Simulation summary

Ta4N5 (I4/m), neutral Ta vacancy, removed Ta referred to the pure element
functional: PBEsol on rescaled r2SCAN geometries
remark: not checked against measurements
defect formation enthalpy ΔHf: 3.01 eV

Ta5N6 (P6_3/mcm, no. 193), neutral vacancy on the N sublattice (VN), N chemical potential set to that of the pure element
functional: r2SCAN+rVV10 on rescaled r2SCAN geometries
remark: not checked against measurements; the real crystal is probably full of vacancies, unlike this ideal one
defect formation enthalpy ΔHf: 2.71 eV

hafnium diboride (HfB2) (P6/mmm, no. 191), neutral vacancy on the B sublattice (VB), B chemical potential set to that of the pure element
functional: r2SCAN+rVV10 on rescaled r2SCAN geometries
remark: not checked against measurements
defect formation enthalpy ΔHf: 2.96 eV

titanium silicocarbide (Ti3SiC2) (P6_3/mmc, no. 194), neutral vacancy on the Si sublattice (VSi), Si chemical potential set to that of the pure element
functional: RPBE on rescaled r2SCAN geometries
remark: not checked against measurements
defect formation enthalpy ΔHf: 1.91 eV